Simulation summary

Sr3Pt2Ga (Pnma), (103) surface
functional: r2SCAN
E_surf: 0.62 J/m^2

Li2In3SbO8 (P4332)
functional: HSE06
computed VBM–CBM gap: 3.84 eV

Hf₆GaSb₂ (P6̄2m, #189)
functional: r2SCAN
elongation of the equilibrium morphology: 1.07
equilibrium morphology flatness: 1
percentage of total facet area from the dominant form in the equilibrium morphology: 48 %
weighted surface energy of the Wulff shape: 1.79 J/m^2
formation energy of a 5-nanometer particle: -0.283 eV/atom
Wulff shape sphericity Ψ: 0.96

BaSn₂S₅ (Pccn, #56), (1 1 2) surface plane
functional: r2SCAN
E_surf: 0.36 J/m^2

Co5Ni (P-62m)
functional: r2SCAN
magnetic moment per atom: 1.58 Bohr magnetons per atom

YNi₃P₂ (C2/m, #12)
functional: r2SCAN
shear modulus of elasticity: 86 GPa
E-modulus: 220 GPa

NaBa2IO6 (Fm-3m)
functional: r2SCAN
magnetic moment per atom: 0.00 Bohr magnetons per atom

Sc₇Ru₂Te₂ (Imm2, #44), (0 1 0) surface plane
functional: r2SCAN
E_surf: 0.74 J/m^2

Y₂PSe (I4₁/amd, #141)
functional: r2SCAN
bulk modulus: 87 GPa

CaAg₂Al₃ (P6/mmm, #191), (112̄1) surface plane
functional: r2SCAN
E_surf: 1.08 J/m^2

Ag2PbTeS2 (Imm2), (011) surface
functional: r2SCAN+rVV10
E_surf: 0.30 J/m^2

Zn₃Mo₂O₉ (P2₁/m, #11), oxygen self-interstitial
functional: the study of a defect (r2SCAN, against HSE06's band edges)
ΔHf of the defect at EF = E_VBM + Eg/2 in its most favorable growth limit: 2.34 eV
ΔEf of the interstitial (EF at mid-gap, μ of the pure element): 1.24 eV

CuCd2GaTe4 (I-42m)
functional: an optimally tuned hybrid with spin-orbit coupling
computed VBM–CBM gap: 1.33 eV

Ag2NiGeO4 (P2/m), (11-1) surface
functional: r2SCAN+U
IP: 5.47 eV

Ti6C (P-31m), (2-1-11) surface
functional: r2SCAN
E_surf: 2.12 J/m^2

Sb₃SeS₃ (P1̄, #2)
functional: r2SCAN+D4
average volume per atom: 28.1 Å3/atom

β-strontium monoaluminate (P6₃, #173), calcium at an interstitial site
functional: the study of a defect (r2SCAN, against HSE06's band edges)
ΔHf of the defect at EF = E_VBM + Eg/2 in its most favorable growth limit: -1.79 eV
ΔEf of the interstitial (EF at mid-gap, μ of the pure element): -2.69 eV

Ca2PtRhO6 (P21/c)
functional: r2SCAN
shear modulus of elasticity: 66 GPa
E-modulus: 177 GPa

BaCa3Ni4(SO4)8 (C2)
functional: r2SCAN+U
mass per unit volume: 3.49 g/cc
energy relative to the most stable decomposition products: 23 meV atom⁻¹

NiSbSe (P2₁3, #198)
functional: r2SCAN
shear modulus of elasticity: 54 GPa
E-modulus: 135 GPa

GaAlSb₂ (R3m, #160), (112̄0) surface plane
functional: HSE06, as a correction to r2SCAN+rVV10
HSE06-calculated ionization energy (IE): 4.95 eV
HSE06 electron affinity: 3.74 eV

Ag24Mg7ScF48 (P-1)
functional: r2SCAN
average volume per atom: 13.3 Å3/atom

Zn₈MoTe₇O₃₂ (C2, #5)
functional: r2SCANh
computed electronic band gap Eg with SOC included: 2.86 eV
mass per unit volume: 6.36 g/cc
energy relative to the most stable decomposition products: 3 meV atom⁻¹

BiInTe (Pnma, #62), (0 0 1) surface plane
functional: r2SCAN+rVV10
electron affinity χ from a semilocal functional: 4.64 eV
semilocal IP: 4.97 eV